Calculated properties

compound; space group; case; method; remark; kink energy [meV]; inverse linear density of thermal kinks estimated at 25 °C with no kink–kink interaction [nm]; inverse linear density of thermal kinks estimated at 200 °C with no kink–kink interaction [nm]; inverse linear density of thermal kinks estimated at 400 °C with no kink–kink interaction [nm]
Ir; Fm-3m, #225; kink in a close-packed, triangular-microfaceted step of type B bounding the (111) terrace, calculated on vicinal (17 19 9) with 7.8 Å wide terraces and a kink–kink distance of 12.2 Å, no reconstruction; LDA on rescaled PBEsol geometries; "the same calculation in r2SCAN+rVV10 missed its lab check; not converged with the slab's thickness or the k-mesh"; 370; 250000; 1200; 81